DFT results

r2SCAN + Landauer transport predicts that O at the Σ9 symmetric tilt GB in bcc Mo with boundary plane (114) and tilt axis [1-10] (interstitial, 4.75 solute atoms per nm²) (remark: this method missed its lab check on pure metals' clean boundaries) has a ΔRA relative to the clean boundary of 0.199 fΩ m², a resistance-area product of 1.09 fΩ m², a mean electron reflection probability of 57.3 % and an areal Landauer conductance of 0.5256 ×10¹⁵ S/m².